Simulation summary

Q: What does GGA-PBE give for vanadium replacing molybdenum (site 1 of 2) in trigonal MoTaN$_{2}$ (space group P$\bar{3}$m1, trigonal) (1 in 8)?
A: The density of states within about 0.4 eV of the Fermi energy is 0.427 states/eV per atom.